r²SCAN+rVV10 predicts that ThS2 in P63mc has a calculated density of 5.73 g cm⁻³, a decomposition energy (negative if stable) of 192 meV/atom and a cohesive energy of 6.33 eV atom⁻¹. Experiment gives ThS2 (Pnma) a density of 7.36 g/cm³ (theoretical density) and a cohesive energy of 6.15 eV per atom (heats of formation).